Calculated properties

* gaseous TiHF3, name: trifluorohydridotitanium: ωB97M-V//ωB97X-D3(BJ) change in the cation's energy on relaxing from the neutral's geometry (the cation is rearranged) -3.29 eV, change in the anion's energy on relaxing from the neutral's geometry -0.71 eV